| formula | space group | theory | result |
|---|---|---|---|
| AgFeSe2 | Pmc21 | r2SCAN+rVV10 | density 5.67 g/cm³; cohesive energy 3.65 eV/atom |
| Hf2PdGe2 | I4/mmm | r²SCAN | net moment 0.00 μB/atom |